Computed values

According to HSE06@PBE, cadmium metagermanate (space group R3̄c, #167) (-2% biaxial strain in the (0001) plane) has a theoretical smallest direct gap of 2.990 eV.